Simulation summary

gas-phase reaction Ta(NtBu)(OiPr)3 → Ta(NtBu)(OiPr)2 + OiPr by ωB97M-V//PBE0-D3(BJ) (remark: not checked against measurements) → BDE_298 483.3 kJ/mol, Gibbs free energy change of the reaction at 298 K and 1 bar 415 kJ/mol, Gibbs free energy change of the reaction at 500 K and 1 bar 367 kJ/mol, Gibbs free energy change of the reaction at 700 K and 1 bar 320 kJ/mol
gas-phase reaction Ru(PhEt)(tBu-dad) → Ru(PhEt) + tBu-dad, PhEt: ethylbenzene, tBu-dad: 1,4-di-tert-butyl-1,4-diazabutadiene by r2SCAN-D4//PBE0-D3(BJ) (remark: not checked against measurements; the functionals disagree widely; the program warned about an electronic state) → BDE_298 365.2 kJ/mol
gas-phase reaction Sn(nacnac)2 → Sn(nacnac) + nacnac, nacnac: N,N'-dimethyl-2,4-pentanediiminato by ωB97M(2)//PBE0-D3(BJ) (remark: not checked against measurements) → BDE_298 307.7 kJ/mol
gas-phase reaction PI2 → PI + I by ωB97M-V//PBE0-D3(BJ) → BDE_298 189.1 kJ/mol, Gibbs free energy change of the reaction at 298 K and 1 bar 156 kJ/mol, Gibbs free energy change of the reaction at 500 K and 1 bar 133 kJ/mol, Gibbs free energy change of the reaction at 700 K and 1 bar 109 kJ/mol
gas-phase reaction SeH(OiPr) → SeH + OiPr by ωB97M(2)//PBE0-D3(BJ) (remark: not checked against measurements) → BDE_298 226.9 kJ/mol
gas-phase reaction BMe2(nPr) → BMe2 + nPr by CCSD(T)//PBE0-D3(BJ) (remark: not checked against measurements) → BDE_298 418.5 kJ/mol
gas-phase reaction Ni(MeCp)2 → Ni(MeCp) + MeCp by ωB97M(2)//PBE0-D3(BJ) (remark: not checked against measurements) → BDE_298 366.2 kJ/mol
gas-phase reaction HfCp2Cl2 → HfCp2Cl + Cl by ωB97M(2)//PBE0-D3(BJ) (remark: not checked against measurements) → BDE_298 452.1 kJ/mol
the gas-phase reaction InCl2(NHEt) → InCl2 + NHEt by PBE0-D3(BJ) (remark: not checked against measurements) → BDE_298 243.7 kJ/mol, reaction entropy at 298 K and 1 bar 172 J/(mol K)
gas-phase reaction Ir(CO)3(NO) → Ir(CO)2(NO) + CO by ωB97M(2)//PBE0-D3(BJ) (remark: not checked against measurements) → BDE_298 132.9 kJ/mol
the gas-phase reaction Ti(NMe2)3(hmds) → Ti(NMe2)3 + hmds, hmds: bis(trimethylsilyl)amido by PBE0-D3(BJ) (remark: not checked against measurements) → BDE_298 400.4 kJ/mol, reaction entropy at 298 K and 1 bar 236 J/(mol K)
gas-phase reaction TeH(OtBu) → TeH + OtBu by CCSD(T)//PBE0-D3(BJ) (remark: not checked against measurements; spin-orbit coupling is treated only roughly) → BDE_298 211.9 kJ/mol
gas-phase reaction Ge(OH)4 → Ge(OH)3 + OH by PBE0-D3(BJ) (remark: not checked against measurements) → BDE_298 422.8 kJ/mol, reaction entropy at 298 K and 1 bar 171 J/(mol K)
the gas-phase reaction In(NMe2)(OH)2 → In(NMe2)(OH) + OH by PBE0-D3(BJ) (remark: not checked against measurements) → BDE_298 330.7 kJ/mol, reaction entropy at 298 K and 1 bar 156 J/(mol K)
gas-phase reaction ZrCp(OtBu)3 → ZrCp(OtBu)2 + OtBu by PBE0-D3(BJ) (remark: not checked against measurements) → BDE_298 436.3 kJ/mol, reaction entropy at 298 K and 1 bar 196 J/(mol K)
gas-phase reaction Cr(CO)5(PMe3) → Cr(CO)5 + PMe3 by PBE0-D3(BJ) (remark: this method missed its lab check) → BDE_298 213.8 kJ/mol, reaction entropy at 298 K and 1 bar 161 J/(mol K)